PdRh5Te8 in #216 / r2SCAN / ε″ (interband, 0.5 eV): 68 / ε″ (interband, 0.75 eV): 33 / ε″ (interband, 1 eV): 17 / ε″ (interband, 1.25 eV): 16 / ε″ (interband, 1.5 eV): 18 / ε″ (interband, 2 eV): 17
AgCaLaS3 in #63 / r2SCAN / occupation n_4d per Ag atom: 9.8 / occupied Ag 4d band center relative to the valence band maximum: -3.78 eV / occupation n_5d per La atom: 1.9 / occupation n_4f per La atom: 0.2 / occupied La 4f band center relative to the valence band maximum: -1.28 eV / occupation n_3p per S atom: 5.0
C10H12Ag2N2O6S8 in P21/c / r2SCAN+rVV10 / VB1–VB2 splitting: 0.00 eV
BrFINp in #160 / r2SCAN+rVV10 shifted to the HSE06 gap / direct absorption edge (α = 1 μm⁻¹): 3.27 eV / calculated absorption edge offset above Eg: 0.02 eV / direct absorption edge (α = 10 μm⁻¹): 3.30 eV / α_dir(589 nm): 0.00 per μm / ideal PCE at 0.5 μm absorber thickness (direct transitions only): 2.3 %